compound	space group	case	theory	result
V$_{0.267}$Al$_{0.733}$Sb	F-43m, cubic	configurationally random alloy	r2SCAN+rVV10	mean separation between nearest-neighbor aluminum and antimony atoms 2.67 Å; mean separation between nearest-neighbor vanadium and antimony atoms 2.68 Å
Sb$_{0.125}$Y$_{1.875}$O$_{3}$	Ia-3, cubic	configurationally random alloy	DFT-r2SCAN	mean separation between nearest-neighbor yttrium and oxygen atoms 2.29 Å; mean separation between nearest-neighbor antimony and oxygen atoms 2.36 Å
BaAgP0.233Sb0.767	P63/mmc	random alloy	r2SCAN+rVV10	mean separation between nearest-neighbor silver and phosphorus atoms 2.60 Å; mean separation between nearest-neighbor silver and antimony atoms 2.80 Å
Ga0.5Fe0.5N	F-43m	random alloy	DFT-r2SCAN	mean separation between nearest-neighbor gallium and nitrogen atoms 1.94 Å; mean separation between nearest-neighbor iron and nitrogen atoms 1.95 Å
W$_{0.889}$Mo$_{0.111}$Se$_{2}$	P6$_{3}$/mmc, hexagonal	configurationally random alloy	r2SCAN+rVV10	mean separation between nearest-neighbor molybdenum and selenium atoms 2.53 Å; mean separation between nearest-neighbor tungsten and selenium atoms 2.53 Å
Cu$_{2}$CdSn$_{0.083}$Ge$_{0.917}$Se$_{4}$	I-42m, tetragonal	configurationally random alloy	DFT-r2SCAN	mean separation between nearest-neighbor tin and selenium atoms 2.56 Å; mean separation between nearest-neighbor germanium and selenium atoms 2.41 Å
AgCuZnSiS$_{4}$	Pc, monoclinic	configurationally random alloy	DFT-r2SCAN	mean separation between nearest-neighbor silver and sulfur atoms 2.53 Å; mean separation between nearest-neighbor copper and sulfur atoms 2.33 Å
Ti5Si2.25Ga0.75	P63/mcm	random alloy	DFT-r2SCAN	mean separation between nearest-neighbor titanium and silicon atoms 2.65 Å; mean separation between nearest-neighbor titanium and gallium atoms 2.69 Å; mean separation between nearest-neighbor silicon atoms 3.06 Å; mean separation between nearest-neighbor silicon and gallium atoms 3.03 Å; mean separation between nearest-neighbor gallium atoms 3.05 Å
SrCuS$_{0.267}$Te$_{0.733}$F	P4/nmm, tetragonal	configurationally random alloy	DFT-r2SCAN	mean separation between nearest-neighbor copper and tellurium atoms 2.68 Å; mean separation between nearest-neighbor copper and sulfur atoms 2.40 Å
Zr$_{0.741}$Hf$_{0.259}$Se$_{2}$	P-3m1, trigonal	configurationally random alloy	r2SCAN+rVV10	mean separation between nearest-neighbor hafnium and selenium atoms 2.67 Å; mean separation between nearest-neighbor zirconium and selenium atoms 2.69 Å
Cu2Cd0.5Fe0.5GeSe4	I-42m	random alloy	DFT-r2SCAN	mean separation between nearest-neighbor cadmium and selenium atoms 2.65 Å; mean separation between nearest-neighbor iron and selenium atoms 2.46 Å
Al$_{0.1}$Ga$_{1.9}$Se$_{3}$	Cc, monoclinic	configurationally random alloy	DFT-r2SCAN	mean separation between nearest-neighbor gallium and selenium atoms 2.43 Å; mean separation between nearest-neighbor aluminum and selenium atoms 2.41 Å
Ag$_{0.625}$Cu$_{0.375}$AlTe$_{2}$	I-42d, tetragonal	configurationally random alloy	r2SCAN+rVV10	mean separation between nearest-neighbor copper and tellurium atoms 2.59 Å; mean separation between nearest-neighbor silver and tellurium atoms 2.76 Å
Al0.5Sc0.5F3	R-3c	random alloy	DFT-r2SCAN	mean separation between nearest-neighbor aluminum and fluorine atoms 1.82 Å; mean separation between nearest-neighbor scandium and fluorine atoms 2.01 Å
Mo$_{0.031}$B$_{0.969}$P	F-43m, cubic	configurationally random alloy	DFT-r2SCAN	mean separation between nearest-neighbor boron and phosphorus atoms 1.97 Å; mean separation between nearest-neighbor molybdenum and phosphorus atoms 2.25 Å
Sc$_{3}$InN$_{0.5}$C$_{0.5}$	Pm-3m, cubic	configurationally random alloy	DFT-r2SCAN	mean separation between nearest-neighbor scandium and nitrogen atoms 2.24 Å; mean separation between nearest-neighbor scandium and carbon atoms 2.25 Å
MoTe$_{1.5}$S$_{0.5}$	P6$_{3}$/mmc, hexagonal	configurationally random alloy	r2SCAN+rVV10	mean separation between nearest-neighbor molybdenum and sulfur atoms 2.42 Å; mean separation between nearest-neighbor molybdenum and tellurium atoms 2.72 Å
Nb$_{1.5}$Cr$_{1.5}$B$_{4}$	Immm, orthorhombic	configurationally random alloy	DFT-r2SCAN	mean separation between nearest-neighbor chromium and boron atoms 2.34 Å; mean separation between nearest-neighbor niobium and boron atoms 2.38 Å
ScTa$_{0.65}$Nb$_{0.35}$O$_{4}$	P2/c, monoclinic	configurationally random alloy	DFT-r2SCAN	mean separation between nearest-neighbor niobium and oxygen atoms 2.01 Å; mean separation between nearest-neighbor tantalum and oxygen atoms 2.00 Å
Mo$_{0.062}$In$_{0.938}$P	F-43m, cubic	configurationally random alloy	r2SCAN+rVV10	mean separation between nearest-neighbor indium and phosphorus atoms 2.55 Å; mean separation between nearest-neighbor molybdenum and phosphorus atoms 2.39 Å
Zn0.5Mn0.5Se	F-43m	random alloy	DFT-r2SCAN	mean separation between nearest-neighbor zinc and selenium atoms 2.46 Å; mean separation between nearest-neighbor manganese and selenium atoms 2.52 Å
Ba$_{2}$Ir$_{0.733}$Sn$_{0.267}$O$_{4}$	I4/mmm, tetragonal	configurationally random alloy	DFT-r2SCAN	mean separation between nearest-neighbor iridium and oxygen atoms 2.03 Å; mean separation between nearest-neighbor tin and oxygen atoms 2.06 Å
Ta$_{5}$Ge$_{2.25}$Ga$_{0.75}$	I4/mcm, tetragonal	configurationally random alloy	DFT-r2SCAN	mean separation between nearest-neighbor tantalum and germanium atoms 2.77 Å; mean separation between nearest-neighbor tantalum and gallium atoms 2.77 Å; mean separation between nearest-neighbor germanium atoms 2.60 Å; mean separation between nearest-neighbor germanium and gallium atoms 2.54 Å
GeS$_{1.781}$Se$_{0.219}$	I-42d, tetragonal	configurationally random alloy	r2SCAN+rVV10	mean separation between nearest-neighbor germanium and selenium atoms 2.35 Å; mean separation between nearest-neighbor germanium and sulfur atoms 2.23 Å